Computed values

Mg4Ag2In5 (P2/m)
functional: DFT (r2SCAN)
mean Bader charge (Mg): 1.52 e
mean Bader charge (Ag): -1.33 e
mean Bader charge (In): -0.69 e

Hf3RuGa3 (Cmcm)
functional: DFT (r2SCAN)
mean Bader charge (Hf): 1.40 e
mean Bader charge (Ru): -1.30 e
mean Bader charge (Ga): -0.97 e

La2Pd3AgSi4 (P-4m2)
functional: DFT (r2SCAN)
mean Bader charge (La): 1.58 e
mean Bader charge (Pd): -1.04 e
mean Bader charge (Ag): -0.43 e
mean Bader charge (Si): 0.09 e

Mg14TiCu (P-6m2)
functional: DFT (r2SCAN)
mean Bader charge (Mg): 0.55 e
mean Bader charge (Ti): -4.85 e
mean Bader charge (Cu): -2.52 e

MgIrCuZn (F-43m)
functional: DFT (r2SCAN)
mean Bader charge (Mg): 1.60 e
mean Bader charge (Ir): -1.69 e
mean Bader charge (Cu): -0.22 e
mean Bader charge (Zn): 0.31 e

CsGdP4O12 (P21/c)
functional: DFT (r2SCAN)
mean Bader charge (Cs): 0.91 e
mean Bader charge (Gd): 2.36 e
mean Bader charge (P): 3.87 e
mean Bader charge (O): -1.56 e

Pu(TeO3)2 (P2_1/c)
functional: r2SCAN+U
mean Bader charge (Pu): 2.63 e
mean Bader charge (Te): 2.39 e
mean Bader charge (O): -1.23 e

La5Ru3Zn2 (I213)
functional: DFT (r2SCAN)
mean Bader charge (La): 1.08 e
mean Bader charge (Ru): -1.55 e
mean Bader charge (Zn): -0.38 e

Rb3Au3Cl8 (C2/c)
functional: r2SCAN+rVV10
mean Bader charge (Rb): 0.88 e
mean Bader charge (Au): 0.51 e
mean Bader charge (Cl): -0.52 e

Ca4OCl6 (P6_3mc)
functional: DFT (r2SCAN)
mean Bader charge (Ca): 1.61 e
mean Bader charge (O): -1.47 e
mean Bader charge (Cl): -0.83 e

Tl2ScGaCl6 (R-3)
functional: r2SCAN+rVV10
mean Bader charge (Tl): 0.78 e
mean Bader charge (Sc): 2.00 e
mean Bader charge (Ga): 0.77 e
mean Bader charge (Cl): -0.72 e

BiFeO(AsO4) (P-1)
functional: r2SCAN+U
mean Bader charge (Bi): 1.97 e
mean Bader charge (Fe): 1.52 e
mean Bader charge (As): 2.81 e
mean Bader charge (O): -1.26 e

CoNi4Zn3 (P4/mmm)
functional: DFT (r2SCAN)
mean Bader charge (Co): 0.18 e
mean Bader charge (Ni): -0.21 e
mean Bader charge (Zn): 0.22 e

C32H24N2O2 (P-1)
functional: r2SCAN+rVV10
mean Bader charge (C): 0.10 e
mean Bader charge (H): 0.07 e
mean Bader charge (O): -1.23 e
mean Bader charge (N): -1.24 e

Ag2CdGeTe3Se (Cm)
functional: r2SCAN+rVV10
mean Bader charge (Ag): 0.18 e
mean Bader charge (Cd): 0.66 e
mean Bader charge (Ge): 0.61 e
mean Bader charge (Te): -0.33 e
mean Bader charge (Se): -0.62 e

BaBiTeO6 (P312)
functional: DFT (r2SCAN)
mean Bader charge (Ba): 1.71 e
mean Bader charge (Bi): 2.21 e
mean Bader charge (Te): 3.37 e
mean Bader charge (O): -1.22 e

Sr2CaZn (P4/mmm)
functional: DFT (r2SCAN)
mean Bader charge (Sr): 1.08 e
mean Bader charge (Ca): -0.47 e
mean Bader charge (Zn): -1.70 e

CaAu2O4 (I41/a)
functional: DFT (r2SCAN)
mean Bader charge (Ca): 1.65 e
mean Bader charge (Au): 1.14 e
mean Bader charge (O): -0.98 e

Sr5GeSb2 (Pnma)
functional: r2SCAN+rVV10
mean Bader charge (Sr): 1.33 e
mean Bader charge (Ge): -2.44 e
mean Bader charge (Sb): -2.10 e

Hf2AuP (R-3m)
functional: DFT (r2SCAN)
mean Bader charge (Hf): 1.74 e
mean Bader charge (Au): -1.57 e
mean Bader charge (P): -1.90 e

SrCa2ZnO4 (Cmcm)
functional: DFT (r2SCAN)
mean Bader charge (Sr): 1.58 e
mean Bader charge (Ca): 1.53 e
mean Bader charge (Zn): 1.15 e
mean Bader charge (O): -1.45 e

Sc4Pd3 (R-3m)
functional: DFT (r2SCAN)
mean Bader charge (Sc): 1.52 e
mean Bader charge (Pd): -2.03 e

C10H7N3 (P-1)
functional: r2SCAN+rVV10
mean Bader charge (C): 0.32 e
mean Bader charge (H): 0.08 e
mean Bader charge (N): -1.25 e

Co2Zn2B (P4/mbm)
functional: DFT (r2SCAN)
mean Bader charge (Co): -0.15 e
mean Bader charge (Zn): 0.30 e
mean Bader charge (B): -0.29 e